Simulation summary

With HSE06+D3, we obtain for C12H10As2Te2 in P1 a computed band gap of 1.7 eV.